Calculated properties

Task: estimate the MS-PBEl result for monoclinic Be5NbO6 (C2/m, monoclinic).
Answer: V/N 8.0 Å^3/atom

Task: estimate the PET-OMat-S (machine-learned potential) result for tetragonal Sc2AuAl (P4/mmm, tetragonal).
Answer: VRH shear modulus G 29.99 GPa, polycrystalline Young's modulus (Hill) 80.42 GPa, elastic constant C11 109.4 GPa, elastic constant C12 62.86 GPa, elastic constant C13 81.04 GPa and elastic constant C33 89.56 GPa